Calculated properties

An Au atom occupying a Hf lattice site (AuHf) (13-fold site) in Hf3Te2 in I4/mmm (on 1 of 15 sublattice sites) was studied in HSE12s, where its DOS within ~0.4 eV of E_F equals 0.398 states/eV per atom.
ordered Hf0.25Ti1.75N in Imm2 was studied in r2SCAN+SOC, where its DOS within ~0.4 eV of E_F equals 0.461 states/eV per atom.
Within DFT-LDA, Pd8Al in I4/mmm is found to have a DOS within ~0.4 eV of E_F of 1.053 states/eV per atom.
MgTiFe4 in F-43m was studied in DFT-LDA (remark: doubtful), where its DOS within ~0.4 eV of E_F equals 0.971 states/eV per atom, its DOS spin polarization near E_F equals 0.19 % and its largest single-site spin moment (m_max) equals 1.580 μB.
A Cu atom occupying an Al lattice site (CuAl) in gamma-titanium aluminide (on 1 of 16 sublattice sites) was studied in BLYP, where its DOS within ~0.4 eV of E_F equals 0.922 states/eV per atom.
Within DFT-LDA, PdCu5Zn6 in C2/m is found to have a DOS within ~0.4 eV of E_F of 0.282 states/eV per atom.
Within HSE, HfZrCoSi2 in I-4m2 is found to have a DOS within ~0.4 eV of E_F of 0.404 states/eV per atom, a DOS spin polarization near E_F of 28.22 % and a largest single-site spin moment (m_max) of 1.879 μB.
Sc2SiTe in R-3m was studied in GGA-PBEsol, where its DOS within ~0.4 eV of E_F equals 0.274 states/eV per atom.
TiMo7 in R-3m was studied in r²SCAN, where its DOS within ~0.4 eV of E_F equals 0.507 states/eV per atom.
Within HSE, a Ga atom occupying a Sn lattice site (GaSn) in D019 Ti3Sn (on 1 of 6 sublattice sites) is found to have a DOS within ~0.4 eV of E_F of 0.704 states/eV per atom.
strontium disilicide (SrSi2) in P-3m1 was studied in GGA-PBEsol, where its DOS within ~0.4 eV of E_F equals 0.245 states/eV per atom, its arithmetic mean of the Voigt and Reuss shear moduli equals 37.80 GPa, its Hill-averaged Young's modulus equals 93.57 GPa, its elastic tensor component C11 equals 136.8 GPa, its elastic tensor component C12 equals 46.77 GPa and its elastic tensor component C13 equals 33.65 GPa.
Within r²SCAN, NP-LaPdSn is found to have a DOS within ~0.4 eV of E_F of 0.661 states/eV per atom, an arithmetic mean of the Voigt and Reuss shear moduli of 29.84 GPa, a Hill-averaged Young's modulus of 79.72 GPa, a VRH Poisson's ratio of 0.336, an isotropic aggregate V_P of 3.837 km/s and a shear sound speed (polycrystalline) of 1.908 km/s.
An I atom occupying a Te lattice site (ITe) in ordered Hf0.5Ti0.5Se1.5Te0.5 in P3m1 (on 1 of 4 sublattice sites) was studied in HSE12, where its DOS within ~0.4 eV of E_F equals 0.299 states/eV per atom.
Within r2SCAN+D3(BJ), Pd4CdGa in P1 is found to have a DOS within ~0.4 eV of E_F of 0.316 states/eV per atom and an E_mix (ref. Pd2Cd and Pd2Ga, both C2/m) of 8.241 meV per atom.
A Hf atom occupying a Ti lattice site (Hf_Ti) (site 2 of 2) in Ti3VC3 in Cmcm (on 1 of 12 sublattice sites) was studied in HSE, where its DOS within ~0.4 eV of E_F equals 0.298 states/eV per atom.
Within GGA-PBEsol, AlB2-type molybdenum diboride is found to have a DOS within ~0.4 eV of E_F of 0.480 states/eV per atom.